DFT results

SnCd2Sr3Ge in Imm2 was studied in PET-OMat-S (machine-learned potential) (remark: without LO-TO splitting), where its highest optical phonon frequency at Γ equals 158 cm^-1.